First-principles data

Task: estimate the GGA-PBEsol result for the (110) surface of AgCuAl2 (P4mm) (7.9 Å film).
Answer: mean nearest-neighbour distance 2.616 Å, film thickness measured between the outermost atomic centers 6.229 Å and minimum interatomic distance 2.434 Å

Task: estimate the HSE06@PBE result for a thin film exposing the (010) face of Ga2Se3 (thickness ≈ 12 Å).
Answer: theoretical E_g 2.1 eV

Q: What does GGA-PBEsol give for Zn3MgS3Te (No. 156)?
A: The unit-cell parameter a is 3.970 Å and the cell length c is 12.97 Å.

Q: What does r²SCAN give for neutral H in an interstitial position in AlHf (No. 123) (supercell size: 32 atoms)?
A: The DOS within ~0.4 eV of E_F is 0.611 states/eV per atom.

Q: What does LDA give for the Mo3CrC2N2 (11-20) surface (No. 164) (thickness t = 4.2 Å)?
A: The theoretical E_g is 0.0 eV.

Task: estimate the PW91 result for a neutral Pb vacancy (site 1 of 4) in SnPb4S4Te (No. 8) (supercell size: 30 atoms).
Answer: theoretical width of the largest electronic gap close to E_F 0.554 eV

Task: estimate the HSE result for NbTaN2 (No. 38).
Answer: theoretical E_g 0.0 eV

Task: estimate the PBE0@PBE result for the HP3-SiS2 (1 1 0) surface (thickness t = 17.1 Å).
Answer: IP 7.8 eV

Task: estimate the r²SCAN result for neutral C in an interstitial position in pyrite-type SiAs2 (24-atom supercell, As-rich conditions) (remark: doubtful: it includes the strain energy of another functional's geometry).
Answer: E_form 2.5 eV

Q: What does revPBE+D3(BJ) give for the Ga2In3AsSb4 (11-20) surface (No. 160) (thickness t = 9.0 Å)?
A: The theoretical lowest direct bandgap is 0.905 eV.

Q: What does r²SCAN+D3(BJ) give for a sheet of InGaSeTe?
A: The theoretical E_g is 0.9 eV.

Task: estimate the r²SCAN result for the NiCo2Ti3Si3 (1 1 0) surface (No. 38) (thickness t = 3.5 Å).
Answer: DOS within ~0.2 eV of E_F 0.690 states/eV per atom

Task: estimate the LDA result for Pt substituting for Ir in Ru5Ir (R32) (1 in 4) (remark: doubtful: it includes the strain energy of another functional's geometry).
Answer: energy of substitution 0.3 eV

Q: What does r²SCAN give for a neutral O vacancy (4-fold site) in NbLaBa2O6 (No. 12) (supercell size: 40 atoms) (remark: doubtful: the moment doesn't fit the electron count, so bands are partly filled on this k-mesh)?
A: The total magnetic moment per cell is 1.105 μB and the largest atomic spin magnetic moment is 0.101 μB.

Q: What does r²SCAN give for SnSiGe2O8 (No. 47) (remark: doubtful: it includes the strain energy of another functional's geometry)?
A: The formation energy is -2.0 eV/atom.

Task: estimate the LDA result for C40 NbSi2 (No. 180) (remark: doubtful: it includes the strain energy of another functional's geometry).
Answer: formation energy -0.6 eV/atom
Measurements on it find a formation enthalpy of -134.2 kJ/mol.

Task: estimate the GGA-PBE result for the Ni2GeSi (0 1 0) surface (No. 31) (thickness t = 5.3 Å).
Answer: specific surface energy 1.6 J/m^2

Task: estimate the GGA-PBE result for the ScY2NaS4 (0 1 0) surface (No. 12) (thickness t = 7.7 Å).
Answer: specific surface energy 0.9 J/m^2

Task: estimate the HSE result for tetragonal zircon BiVO4 (I41/amd).
Answer: theoretical E_g 3.8 eV

Q: What does PET-MAD-S 1.6 (machine-learned potential) give for the neutral vacancy (site 1 of 2) in Re (No. 194) (36-atom cell, chemical potentials of the pure elements)?
A: The E_form is 3.4 eV.

Task: estimate the GGA-PBE result for the CdMgTe2 (11-20) surface (No. 160) (thickness t = 11.6 Å).
Answer: electron affinity χ 3.8 eV

Q: What does PBE+D3(BJ) give for a two-dimensional crystal of 1T-TiSe2 (layer count 3)?
A: The work function φ is 5.4 eV.

Task: estimate the GGA-PBEsol result for a neutral Zn interstitial in MgZnSe2 (P3m1) (36-atom cell).
Answer: largest atomic shift in the host crystal 0.101 Å

Task: estimate the GGA-PBEsol result for a (100) film of Ag3Sn (about 7 Å thick, with Cu for the outermost Ag).
Answer: work function φ 4.5 eV